Calculated properties

Calculations on BaSc4Al5 (110) (P4/mmm) (9.8 Å film) with r2SCAN yield an electronic DOS in a window of about ±0.2 eV centered on the Fermi energy of 0.636 states/eV per atom.
Calculations on the (100) surface of YGeS (I4/mmm) (7.5 Å film) with HSE06 yield an electronic DOS in a window of about ±0.2 eV centered on the Fermi energy of 0.300 states/eV per atom.
With r²SCAN+SOC, we obtain for Zr3TaC2N2 (11-20) (R-3m) (6.4 Å film) (remark: doubtful) an electronic DOS in a window of about ±0.2 eV centered on the Fermi energy of 0.429 states/eV per atom.
Calculations on ZrPtGe (010) (Pnma) (4.0 Å film) with r2SCAN (remark: doubtful) yield an electronic DOS in a window of about ±0.2 eV centered on the Fermi energy of 0.496 states/eV per atom.